DFT results

Compound  Space group  expt.  Functional  Result
CsAs2F7  P2/c  -  r2SCAN meta-GGA  density 3.73 g/cm3; formation energy ΔEcp relative to the most competing phases 15 meV/atom; atomization energy per atom 3.71 eV/atom
NaLiAu4  F-43m, cubic  -  r2SCAN meta-GGA  density 11.52 g/cm3; formation energy ΔEcp relative to the most competing phases 46 meV/atom; atomization energy per atom 3.08 eV/atom; DOS(EF) 0.26 per eV per atom
KBa2IO6  Fm-3m  -  r2SCAN meta-GGA  density 5.54 g/cm3; formation energy ΔEcp relative to the most competing phases 17 meV/atom; atomization energy per atom 4.24 eV/atom
Fe2NiGa  P4_2/mmc, tetragonal  -  DFT (PBE)  density 8.35 g/cm3; formation energy ΔEcp relative to the most competing phases 31 meV/atom; atomization energy per atom 4.47 eV/atom; DOS(EF) 0.71 per eV per atom
lead difluoride  P4_2/mnm, tetragonal  PbF2 (PbCl2 type, Pnma): cohesive energy 244.2 kcal/mol, or 3.53 eV per atom; PbF2 (phase not stated): density 8.37 g/cm³ (given as specific gravity)  r2SCAN+rVV10  density 6.75 g/cm3; atomization energy per atom 4.09 eV/atom
K4BaS3  R-3m, rhombohedral  -  r2SCAN meta-GGA  density 2.46 g/cm3; formation energy ΔEcp relative to the most competing phases 41 meV/atom; atomization energy per atom 3.30 eV/atom
ZrReP  P-62m, hexagonal  -  r2SCAN meta-GGA  density 11.00 g/cm3; formation energy ΔEcp relative to the most competing phases 87 meV/atom; atomization energy per atom 6.49 eV/atom; DOS(EF) 0.51 per eV per atom
Bi2CuO4  I4cm  Bi2CuO4 (kusachiite, P4/ncc): density 8.64 g/cm³ (X-ray density)  r2SCAN meta-GGA  density 8.34 g/cm3; formation energy ΔEcp relative to the most competing phases 88 meV/atom; atomization energy per atom 3.91 eV/atom